According to r²SCAN+rVV10, the reaction Zn-O + HF → Zn-F + H-O of one molecule with one Zn-O bond in amorphous InGaZnO4 (at one 1.99 Å bond picked for a low product, with the attacked Zn bonded to 4 O, and the leaving O to 1 Ga, 1 Zn and 1 In at angles of 100° and 116° to the bond, in the product) (remark: a learned potential made the glass; other bonds change too; the molecule falls apart with no barrier) has a distance between the attacked Zn and the leaving O of 3.37 Å, a r(Zn_attacked–F_molecule) of 1.97 Å, a distance between the F of the molecule and the transferred H of 1.50 Å and a distance between the leaving O and the transferred H of 0.98 Å. According to r²SCAN+rVV10, the reaction Zn-O + H2O → Zn-OH + H-O of one molecule with one Zn-O bond in amorphous Zn2SiO4 (at one 1.96 Å bond picked as typical, with the attacked Zn bonded to 4 O, and the leaving O to 1 Si and 2 Zn at angles of 113° and 121° to the bond, in the product) (remark: a learned potential made the glass; other bonds change too) has a distance between the attacked Zn and the leaving O of 2.67 Å, a r(Zn_attacked–O_molecule) of 1.90 Å, a distance between the O of the molecule and the transferred H of 2.73 Å and a distance between the leaving O and the transferred H of 0.99 Å.